DFT results

At the r2SCAN level, a Zn atom (bonded to 4 O; 3.12 Å from the defect) at interstitial H (charge +1; as a hydroxyl; nearest metals Ga at 2.4 Å, Zn at 2.5 Å, In at 2.6 Å, In at 3.1 Å and Zn at 3.1 Å) in amorphous InGaZnO4 quenched at 3 K/ps (remark: not checked against measurements; a learned potential made the glass; without the cell's charged background, about 0.2 eV higher per unit of positive charge; with the core hole its sign may differ) shows a Zn 1s binding energy shift in the initial-state approximation, relative to the Zn mean in the pristine film of 0.14 eV and an initial-state contribution to the Zn 1s binding energy shift, referenced to the same atom with no defect present of 0.06 eV.
According to PBE0-D3(BJ)//ωB97X-D3(BJ), the gas-phase dissociative electron attachment e⁻ + Sb(tBu)Cl2 → SbCl2 + tBu⁻ (remark: not checked against measurements) has a thermodynamic threshold energy at 0 K of 2.38 eV.